- CaCoNiGe2 [I-4m2, No. 119], biaxial ε∥ = -2%, (001) plane: PET-OMat-S (machine-learned potential) strain energy per atom 3.701 meV atom⁻¹, avg. in-plane stress (+ = tension) -1.867 GPa
- Ru6Rh6CuNi3 [Fmm2, No. 42]: SevenNet-l3i5 (machine-learned potential) (remark: without LO-TO splitting) highest phonon wavenumber at q = 0 (without LO–TO splitting) 251 cm^-1